According to r2SCAN + one-dimensional multiphonon theory with HSE06 coupling, Ni incorporated on the Ti sublattice in tetragonal SrTiO3 (I4/mcm) (net spin 0 μB at charge 0 and 1 μB at charge -1) (remark: one charge is never the lowest (negative U); depends on the cell's size; may include a distortion of the host itself; other routes probably dominate; such values missed their lab check badly, and real capture can be far faster) has a hole capture cross section by direct multiphonon emission at 300 K for the defect in charge state -1 of 7.6e-16 cm².
At the HSE06 + one-dimensional multiphonon theory level, Mg incorporated on the Si sublattice in 3C-SiC (net spin 3 μB at charge +1 and 2 μB at charge 0) (remark: from an extrapolated curve; other routes probably dominate; such values missed their lab check badly, and real capture can be far faster) shows a σ_n (direct multiphonon, 300 K, q = +1) of 6.3e-23 cm², a σ_n (direct multiphonon, 150 K, q = +1) of 5.1e-23 cm², a σ_n (direct multiphonon, 450 K, q = +1) of 1.6e-22 cm², an electron capture coefficient C_n at 300 K by direct multiphonon capture, initial charge state +1 of 1.3e-15 cm³/s and an activation energy of the electron capture cross-section near 300 K, charge state +1 of 0.04 eV.
According to DD-r2SCAN + one-dimensional multiphonon theory with HSE06 coupling, interstitial H complexed with C incorporated on the O sublattice in cubic In2O3 (net spin 1 μB at charge +2 and 0 μB at charge +1) (remark: it has rearranged away from the named sites; one charge is never the lowest (negative U); a lower electronic state was found; other routes probably dominate; such values missed their lab check badly, and real capture can be far faster) has a σ_n (direct multiphonon, 300 K, q = +2) of 1e-14 cm².
According to DD-r2SCAN + one-dimensional multiphonon theory with HSE06 coupling, a Cl substitutional in diamond (C) (net spin 2 μB at charge -1 and 1 μB at charge -2) (remark: such values missed their lab check badly, and real capture can be far faster) has a σ_n (direct multiphonon, 300 K, q = -1) of 7.1e-19 cm².